Calculated properties

compound, case, theory, shortest distance from the molecule's O to the surface's Cu [Å], vertical distance of the precursor's Ru above the undisturbed layer's highest heavy atom [Å], net molecular charge in the adsorbed state (Bader partitioning) [e]
Cu(111) (clean surface), "RuO4 adsorbed on a full inhibitor layer of thiophene (bound by thiophene → C4H3S* + ½ H2; 4.7 per nm²), less one molecule per cell,, in-plane cell area 1.48 nm²", r²SCAN+rVV10, 1.93, -1.7, -2.12